First-principles data

SevenNet-l3i5 (machine-learned potential) predicts that Ga7P5Sb2 (space group R3m, no. 160) has a formation energy of -0.29 eV atom⁻¹.
PET-OMAD-S (machine-learned potential) predicts that Li2GeSe3 (space group Cc, no. 9) has a formation energy of -0.76 eV atom⁻¹.